Calculated properties

Q: What does GGA-PBE give for the (101̄0) face of trigonal Mo₂AlKO₈ in P3̄m1, No. 164 (9.7 Å film)?
A: The electron affinity (EA) is 5.74 eV.

Q: What does SevenNet-l3i5 (machine-learned potential) give for a neutral silicon vacancy (site 1 of 3) in tetragonal Co₃Ru₂Si₅ in P4/mmm, No. 123 (40-atom cell, from the pure elements)?
A: The E_form is 0.06 eV.

Q: What does GGA-PBEsol give for the (112̄0) face of hexagonal CoRh in P6̄m2, No. 187 (9.2 Å film)?
A: The work function φ is 4.59 eV.

Q: What does rev-vdW-DF2 give for a neutral silicon vacancy (next to 4 Si) in orthorhombic GeSi₅ in Imm2, No. 44 (30-atom cell, Si-rich) (remark: doubtful: it includes the strain energy of another functional's geometry)?
A: The E_form is 3.33 eV.

Task: estimate the PBE+D3(BJ) result for a two-dimensional (2D) nanosheet of monoclinic Hf₄S₃Se₅ in Cm, No. 8 (1 layer).
Answer: electron affinity (EA) 5.02 eV

Q: What does LDA give for rhombohedral Si₂CGe in R3m, No. 160?
A: The density of states within about 0.4 eV of the Fermi energy is 0.159 states/eV per atom.

Task: estimate the PET-OMat-S (machine-learned potential) result for hexagonal ZrHfN₂ in P6̄m2, No. 187.
Answer: arithmetic mean of the Voigt and Reuss shear moduli 140.7 GPa, aggregate Young's modulus Y (VRH) 352.4 GPa, elastic stiffness constant C11 450.6 GPa, elastic stiffness constant C12 143.1 GPa, elastic stiffness constant C13 117.2 GPa and elastic stiffness constant C33 479.5 GPa

Task: estimate the PBE+D3(BJ) result for a sheet of HfTiN2Cl2 in Pmm2 (2 layers).
Answer: cleavage energy Ecl 0.29 J m⁻²